Os in an interstitial position (Os_{i}) in diamond cubic Si (charge 0, spin 1, about Td symmetry, nucleus: Si with 4 Si at 2.36 Å, 6.08 Å from the atom with the most spin, mean of 24 alike) was studied in r2SCAN on HSE06 geometries (remark: the isotropic part lacks core polarization), where its isotropic hyperfine constant a(²⁹Si) equals -1.92 MHz and its anisotropic HF interaction constant b for ²⁹Si (defined by A∥ = a + 2b) equals -0.37 MHz.